[DFT-HSE06] silicon carbide (space group No. 115): density of states N(E) averaged over approximately EF ± 0.2 eV = 0.167 states/eV per atom
[DFT (LDA)] InLaPd₂ (space group No. 166): density of states N(E) averaged over approximately EF ± 0.2 eV = 0.543 states/eV per atom, mean Fermi velocity ⟨vF⟩ = 5.704 10⁵ m/s